crystal & symmetry & functional & remark & result \\
\hline
Na2TlBiBr6 & R3, No. 146 & r2SCAN shifted to the HSE06 gap with spin–orbit coupling & - & calculated offset of the absorption onset above the band gap 0.03 eV; direct absorption edge (α = 10 μm⁻¹) 3.00 eV; direct absorption coefficient at 589 nm 0.00 per μm; ideal solar conversion efficiency of a 0.5 micron thick PV cell without phonon-assisted absorption 10.2 % \\
Ba2InIrO6 & C2/m & r2SCAN shifted to the HSE06 gap & - & calculated offset of the absorption onset above the band gap 0.02 eV; direct absorption edge (α = 10 μm⁻¹) 1.32 eV; direct absorption coefficient at 589 nm 0.085 per μm; ideal solar conversion efficiency of a 0.5 micron thick PV cell without phonon-assisted absorption 23.0 % \\
YPSe4 & P21/c, No. 14 & r2SCAN+rVV10 shifted to the HSE06 gap & - & calculated offset of the absorption onset above the band gap 0.42 eV; direct absorption edge (α = 10 μm⁻¹) 3.18 eV; direct absorption coefficient at 589 nm 0.096 per μm; ideal solar conversion efficiency of a 0.5 micron thick PV cell without phonon-assisted absorption 12.4 % \\
Ba6Rh2AsI3 & C2/m, No. 12 & r2SCAN+rVV10 shifted to the HSE06 gap & - & calculated offset of the absorption onset above the band gap 0.21 eV; direct absorption edge (α = 10 μm⁻¹) 1.77 eV; direct absorption coefficient at 589 nm 32 per μm; ideal solar conversion efficiency of a 0.5 micron thick PV cell without phonon-assisted absorption 27.4 % \\
MgV5O10 & P1, No. 1 & r2SCAN+U shifted to the HSE06 gap & - & calculated offset of the absorption onset above the band gap 0.17 eV; direct absorption edge (α = 10 μm⁻¹) 1.92 eV; ideal solar conversion efficiency of a 0.5 micron thick PV cell without phonon-assisted absorption 22.6 % \\
Fr5AuPoO2 & P4/mmm, No. 123 & r2SCAN+rVV10 shifted to the HSE06 gap & - & calculated offset of the absorption onset above the band gap 0.90 eV; direct absorption edge (α = 10 μm⁻¹) 3.17 eV; direct absorption coefficient at 589 nm 0.035 per μm; ideal solar conversion efficiency of a 0.5 micron thick PV cell without phonon-assisted absorption 7.5 % \\
MnNpBr6 & R-3 & r2SCAN+U+rVV10 shifted to the HSE06 gap & - & calculated offset of the absorption onset above the band gap 0.13 eV; direct absorption edge (α = 10 μm⁻¹) 2.75 eV; direct absorption coefficient at 589 nm 0.00 per μm; ideal solar conversion efficiency of a 0.5 micron thick PV cell without phonon-assisted absorption 11.0 % \\
VO2 & C2/m & r2SCAN+U shifted to the HSE06 gap & - & calculated offset of the absorption onset above the band gap 0.70 eV; direct absorption edge (α = 10 μm⁻¹) 2.82 eV; direct absorption coefficient at 589 nm 0.00 per μm; ideal solar conversion efficiency of a 0.5 micron thick PV cell without phonon-assisted absorption 6.4 % \\
wurtzite-derived Mg2SbN3 & Cmc21, No. 36 & r2SCAN shifted to the HSE06 gap & - & calculated offset of the absorption onset above the band gap 0.05 eV; direct absorption edge (α = 10 μm⁻¹) 3.52 eV; direct absorption coefficient at 589 nm 0.00 per μm; ideal solar conversion efficiency of a 0.5 micron thick PV cell without phonon-assisted absorption 7.6 % \\
TeSeI2 & Cm & r2SCAN shifted to the HSE06 gap with spin–orbit coupling & - & calculated offset of the absorption onset above the band gap 0.39 eV; direct absorption edge (α = 10 μm⁻¹) 1.56 eV; direct absorption coefficient at 589 nm 33 per μm; ideal solar conversion efficiency of a 0.5 micron thick PV cell without phonon-assisted absorption 12.1 % \\
FeCr2TiO6 & P1, No. 1 & r2SCAN+U shifted to the HSE06 gap & - & calculated offset of the absorption onset above the band gap 0.09 eV; direct absorption edge (α = 10 μm⁻¹) 3.59 eV; direct absorption coefficient at 589 nm 0.00 per μm; ideal solar conversion efficiency of a 0.5 micron thick PV cell without phonon-assisted absorption 16.2 % \\
RbSc2Cl6 & C2/m, No. 12 & r2SCAN+rVV10 shifted to the HSE06 gap & - & calculated offset of the absorption onset above the band gap 0.07 eV; direct absorption edge (α = 10 μm⁻¹) 1.97 eV; ideal solar conversion efficiency of a 0.5 micron thick PV cell without phonon-assisted absorption 20.7 % \\
HfSeS & C2/m, No. 12 & r2SCAN+rVV10 shifted to the HSE06 gap & - & calculated offset of the absorption onset above the band gap 0.38 eV; direct absorption edge (α = 10 μm⁻¹) 2.46 eV; direct absorption coefficient at 589 nm 1.5 per μm; ideal solar conversion efficiency of a 0.5 micron thick PV cell without phonon-assisted absorption 20.8 % \\
Cs2NaAs7 & P21/c & r2SCAN+rVV10 shifted to the HSE06 gap & - & calculated offset of the absorption onset above the band gap 0.15 eV; direct absorption edge (α = 10 μm⁻¹) 2.55 eV; direct absorption coefficient at 589 nm 0.00 per μm; ideal solar conversion efficiency of a 0.5 micron thick PV cell without phonon-assisted absorption 15.9 % \\
K2InNpBr8 & P2/m, No. 10 & r2SCAN+rVV10 shifted to the HSE06 gap & - & calculated offset of the absorption onset above the band gap 0.25 eV; direct absorption edge (α = 10 μm⁻¹) 4.58 eV; direct absorption coefficient at 589 nm 0.00 per μm; ideal solar conversion efficiency of a 0.5 micron thick PV cell without phonon-assisted absorption 10.5 % \\
Ag5Au3S4 & P1 & r2SCAN shifted to the HSE06 gap & - & calculated offset of the absorption onset above the band gap 0.07 eV; direct absorption edge (α = 10 μm⁻¹) 2.71 eV; direct absorption coefficient at 589 nm 1.6 per μm; ideal solar conversion efficiency of a 0.5 micron thick PV cell without phonon-assisted absorption 21.3 % \\
monoclinic gallium telluride & C2/m, No. 12 & r2SCAN+rVV10 shifted to the HSE06 gap & - & calculated offset of the absorption onset above the band gap 0.30 eV; direct absorption edge (α = 10 μm⁻¹) 2.70 eV; direct absorption coefficient at 589 nm 2.7 per μm; ideal solar conversion efficiency of a 0.5 micron thick PV cell without phonon-assisted absorption 22.1 % \\
Na2NbSe3 & P-1, No. 2 & r2SCAN shifted to the HSE06 gap & - & calculated offset of the absorption onset above the band gap 0.04 eV; direct absorption edge (α = 10 μm⁻¹) 1.54 eV; direct absorption coefficient at 589 nm 6.2 per μm; ideal solar conversion efficiency of a 0.5 micron thick PV cell without phonon-assisted absorption 30.8 % \\
ZnPuCl6 & P-31m, No. 162 & r2SCAN+rVV10 shifted to the HSE06 gap & - & calculated offset of the absorption onset above the band gap 0.07 eV; direct absorption edge (α = 10 μm⁻¹) 3.89 eV; direct absorption coefficient at 589 nm 0.00 per μm; ideal solar conversion efficiency of a 0.5 micron thick PV cell without phonon-assisted absorption 5.8 % \\
La2CF2 & P-3m1, No. 164 & r2SCAN shifted to the HSE06 gap & - & calculated offset of the absorption onset above the band gap 0.06 eV; direct absorption edge (α = 10 μm⁻¹) 1.91 eV; direct absorption coefficient at 589 nm 15 per μm; ideal solar conversion efficiency of a 0.5 micron thick PV cell without phonon-assisted absorption 29.5 % \\
Ra4CaCu2O6(CO3) & Amm2, No. 38 & r2SCAN shifted to the HSE06 gap & Its Cu is formally divalent, but has no moment here. Opposed spins weren't tried, and may lie lower and have a far wider gap, so this state and its values may be false & calculated offset of the absorption onset above the band gap 0.38 eV; direct absorption edge (α = 10 μm⁻¹) 3.73 eV; direct absorption coefficient at 589 nm 0.00 per μm; ideal solar conversion efficiency of a 0.5 micron thick PV cell without phonon-assisted absorption 9.3 % \\
Ca2MnSb2 & Cmc21 & r2SCAN+rVV10 shifted to the HSE06 gap & - & calculated offset of the absorption onset above the band gap 0.55 eV; direct absorption edge (α = 10 μm⁻¹) 2.04 eV; direct absorption coefficient at 589 nm 16 per μm; ideal solar conversion efficiency of a 0.5 micron thick PV cell without phonon-assisted absorption 20.1 % \\
Ba6Bi3P & P21/c, No. 14 & r2SCAN+rVV10 shifted to the HSE06 gap & - & calculated offset of the absorption onset above the band gap 0.17 eV; direct absorption edge (α = 10 μm⁻¹) 1.73 eV; direct absorption coefficient at 589 nm 30 per μm; ideal solar conversion efficiency of a 0.5 micron thick PV cell without phonon-assisted absorption 26.9 % \\
LiAuS & Fddd, No. 70 & r2SCAN shifted to the HSE06 gap & - & calculated offset of the absorption onset above the band gap 0.10 eV; direct absorption edge (α = 10 μm⁻¹) 3.20 eV; direct absorption coefficient at 589 nm 0.00 per μm; ideal solar conversion efficiency of a 0.5 micron thick PV cell without phonon-assisted absorption 14.1 % \\
K2HoErTe4 & P2/m, No. 10 & r2SCAN+rVV10 shifted to the HSE06 gap & 4f levels left out & calculated offset of the absorption onset above the band gap 1.01 eV; direct absorption edge (α = 10 μm⁻¹) 2.99 eV; direct absorption coefficient at 589 nm 0.00 per μm; ideal solar conversion efficiency of a 0.5 micron thick PV cell without phonon-assisted absorption 3.4 % \\
MgMnSc4S8 & R3m & r2SCAN shifted to the HSE06 gap & - & calculated offset of the absorption onset above the band gap 0.22 eV; direct absorption edge (α = 10 μm⁻¹) 3.24 eV; direct absorption coefficient at 589 nm 0.00 per μm; ideal solar conversion efficiency of a 0.5 micron thick PV cell without phonon-assisted absorption 10.2 % \\
C14H12N4O5 & P-1, No. 2 & r2SCAN+rVV10 shifted to the HSE06 gap & - & calculated offset of the absorption onset above the band gap 0.03 eV; direct absorption edge (α = 10 μm⁻¹) 2.37 eV; direct absorption coefficient at 589 nm 0.00 per μm; ideal solar conversion efficiency of a 0.5 micron thick PV cell without phonon-assisted absorption 15.3 % \\
Sr4BiNTe & I4mm, No. 107 & r2SCAN+rVV10 shifted to the HSE06 gap & - & calculated offset of the absorption onset above the band gap 0.60 eV; direct absorption edge (α = 10 μm⁻¹) 2.71 eV; direct absorption coefficient at 589 nm 4.1 per μm; ideal solar conversion efficiency of a 0.5 micron thick PV cell without phonon-assisted absorption 16.9 % \\
CuAuIn2S4 & Fmm2, No. 42 & r2SCAN shifted to the HSE06 gap & - & calculated offset of the absorption onset above the band gap 0.12 eV; direct absorption edge (α = 10 μm⁻¹) 2.67 eV; direct absorption coefficient at 589 nm 4.3 per μm; ideal solar conversion efficiency of a 0.5 micron thick PV cell without phonon-assisted absorption 24.7 % \\
NiCrSbO6 & P42nm & r2SCAN+U shifted to the HSE06 gap & - & calculated offset of the absorption onset above the band gap 0.10 eV; direct absorption edge (α = 10 μm⁻¹) 1.07 eV; direct absorption coefficient at 589 nm 29 per μm; ideal solar conversion efficiency of a 0.5 micron thick PV cell without phonon-assisted absorption 28.0 % \\
C16H11N4O3Re & P-1, No. 2 & r2SCAN+rVV10 shifted to the HSE06 gap & - & calculated offset of the absorption onset above the band gap 0.04 eV; direct absorption edge (α = 10 μm⁻¹) 3.08 eV; direct absorption coefficient at 589 nm 0.00 per μm; ideal solar conversion efficiency of a 0.5 micron thick PV cell without phonon-assisted absorption 7.4 % \\
ordered Rb0.5Li0.5NpS2 & Cmcm, No. 63 & r2SCAN shifted to the HSE06 gap & - & calculated offset of the absorption onset above the band gap 0.09 eV; direct absorption edge (α = 10 μm⁻¹) 2.21 eV; direct absorption coefficient at 589 nm 6.2 per μm; ideal solar conversion efficiency of a 0.5 micron thick PV cell without phonon-assisted absorption 29.4 % \\